First-principles data

| Crystal | Symmetry | System | Functional | Remark | Result | expt. |
|---|---|---|---|---|---|---|
| FeTi2Si2 | P4/mbm | +1% biaxial strain in the (100) plane | r²SCAN | doubtful | average volume per atom 14.2 Å3/atom | - |
| WVS2Se2 | P3m1, No. 156 | - | r2SCAN+rVV10 | - | formation energy from the elements -0.70 eV per atom | - |
| Ca2MgAg4Al3 | P-4m2, No. 115 | - | TPSS | doubtful: it includes the strain energy of another functional's geometry | formation energy from the elements -0.19 eV per atom | - |
| Ag3In2 | P-3m1, No. 164 | - | r²SCAN | - | mass per unit volume 8.697 g/cc; mean nearest-neighbour distance 2.815 Å; lattice parameter a 4.643 Å; c-axis length 5.659 Å; d_avg (Ag site to first-shell neighbours) 2.913 Å | - |
| Ba2Au4Zn3Ga | P-4m2, No. 115 | (001) biaxial strain, ε_∥ = +4.5%, ε_⊥ = 0 | r²SCAN | - | computed band gap E_g 0.00 eV | - |
| Ba8Te3SeH8 | C2/m | - | r²SCAN | doubtful: it includes the strain energy of another functional's geometry | formation energy from the elements -1.21 eV per atom | - |
| Fe4Si3Ge3 | C222 | +1.5% uniaxial strain along [001], other dimensions held | HSE | - | computed smallest direct gap 0.777 eV | - |
| LaZr2Ru2 | I4/mmm | - | BEEF-vdW | - | average volume per atom 22.9 Å3/atom | - |
| XeF2 | I4/mmm, No. 139 | under uniaxial strain of +0.75% in the [001] direction | DFT-LDA | - | m_h* (harmonic average over directions) 1.134 m_e; strain energy 0.122 meV/atom; applied uniaxial stress (σ > 0 for tension) 0.427 GPa | - |
| SnHg2STe2 | Imm2, No. 44 | - | GGA-PBEsol | - | electronic DOS in a window of about ±0.2 eV centered on the Fermi energy 0.306 states/eV per atom | - |
| ZrCo3 | Pm-3m, No. 221 | - | r²SCAN | - | electronic DOS in a window of about ±0.2 eV centered on the Fermi energy 0.998 states/eV per atom; mean Fermi speed 2.689 10⁵ m/s; spin polarisation near the Fermi level -92.53 %; C11 136.7 GPa; C12 202.5 GPa; C44 104.7 GPa | - |
| Sc4GeAsTe2 | P2/m | - | r2SCAN+rVV10 | - | electronic DOS in a window of about ±0.2 eV centered on the Fermi energy 0.317 states/eV per atom | - |
| BaSrPdAg3Ga4 | I212121, No. 24 | under uniaxial strain of +4.5% in the [001] direction | N12 | - | computed band gap E_g 0.00 eV | - |
| ZrFe2In5 | I4/mmm, No. 139 | - | PBEsol+SOC | - | magnetic moment 0.53 μB/atom | - |
| BiIn2ScTe6 | Cm, No. 8 | - | r2SCAN+D3(BJ) | - | formation energy from the elements -0.58 eV per atom | - |
| HfMoS3Te | P3m1 | - | PBEsol+DMFT | - | largest lasting magnetic moment of any d shell in the paramagnetic regime 0.462 μ_B; largest instantaneous d-shell magnetic moment 1.923 μ_B; quasiparticle mass enhancement 1.147 | - |
| ReRu3 | P63/mmc, No. 194 | - | SevenNet-0 (machine-learned potential) | - | average volume per atom 14.2 Å3/atom | - |
| Ag4Pb | R-3m, No. 166 | - | MACE-MPA-0 (machine-learned potential) | - | VRH shear modulus G 14.25 GPa; E_VRH 39.34 GPa; C11 76.95 GPa; C12 46.11 GPa; C13 40.38 GPa; C33 83.07 GPa | - |
| UPd2Si2 | I4/mmm, No. 139 | +1.2% biaxial strain parallel to (001) | GGA-PBEsol | doubtful: the result may have an error that comes from the set-up or the analysis | highest spin moment of any atom 1.886 μ_B | unstrained UPd2Si2 (ThCr2Si2 type, I4/mmm): ordered moment 2 μB (for U) |
| Pb2SnO4 | Pnma, No. 62 | - | SCAN+rVV10 | doubtful: it includes the strain energy of another functional's geometry | formation energy from the elements -1.32 eV per atom | - |
| Zr2MnCu | Immm, No. 71 | +1.5% biaxial strain parallel to (001) | optB88-vdW | - | electronic DOS in a window of about ±0.4 eV centered on the Fermi energy 0.908 states/eV per atom | - |
| Mn2Fe2Al7 | C2/m | - | GGA-PBEsol | - | average volume per atom 13.1 Å3/atom | - |
| VSn2Se6 | C2/m, No. 12 | - | vdW-DF-C09 | doubtful: it includes the strain energy of another functional's geometry | formation energy from the elements -0.44 eV per atom | - |
| Pt3PdTe8 | R-3m | - | DFT-LDA | - | electronic DOS in a window of about ±0.4 eV centered on the Fermi energy 0.379 states/eV per atom | - |